First-principles data

| compound | symmetry | method | remark | formation energy [eV/atom] |
|---|---|---|---|---|
| Ag<sub>2</sub>SnSb | R-3m | r²SCAN | doubtful: it relaxed to a cell whose proportions differ from the given one's by over 8% | 0.2 |